Computed values

[PBEsol] CoPd4 (I4/mmm), moments aligned ↑↑↓: density of states N(E) averaged over approximately EF ± 0.4 eV = 1.578 states/eV per atom, spin polarization near the Fermi level = -10.47 %, largest local spin magnetic moment μ_spin = 1.999 μ_B
[TM] Fe2PtCu8 (C2/m): density of states N(E) averaged over approximately EF ± 0.4 eV = 0.522 states/eV per atom, spin polarization near the Fermi level = -36.73 %, largest local spin magnetic moment μ_spin = 2.733 μ_B
[PBEsol] In2BiSe (R-3m): density of states N(E) averaged over approximately EF ± 0.4 eV = 0.449 states/eV per atom
[LDA] Nb3AlN2 (P63/mmc): density of states N(E) averaged over approximately EF ± 0.4 eV = 0.582 states/eV per atom
[AM05] Ge3Sn8C (P3m1), (0001) biaxial strain, ε = +3%: density of states N(E) averaged over approximately EF ± 0.4 eV = 0.174 states/eV per atom
[PBEsol] Os2Au5Si (Pbam), cell parameters taken from Fe2Au5Si: density of states N(E) averaged over approximately EF ± 0.4 eV = 0.628 states/eV per atom
[HSE06] PbSi5Ge6 (P3m1), at 1 GPa: density of states N(E) averaged over approximately EF ± 0.4 eV = 0.112 states/eV per atom
[WC] AuSnBi (P-43m) (remark: doubtful): density of states N(E) averaged over approximately EF ± 0.4 eV = 0.510 states/eV per atom
[r2SCAN+SOC] Hf6Co4Cu5Au (Amm2): density of states N(E) averaged over approximately EF ± 0.4 eV = 0.672 states/eV per atom
[vdW-DF-cx] W6CoPtNi4 (Amm2), (100) biaxial strain, ε = -4.5%: density of states N(E) averaged over approximately EF ± 0.4 eV = 0.844 states/eV per atom
[LDA] PuTl3 (Pm-3m): density of states N(E) averaged over approximately EF ± 0.4 eV = 1.740 states/eV per atom, largest local spin magnetic moment μ_spin = 5.266 μ_B
[HSE06] Nb2WReS8 (Amm2): density of states N(E) averaged over approximately EF ± 0.4 eV = 0.237 states/eV per atom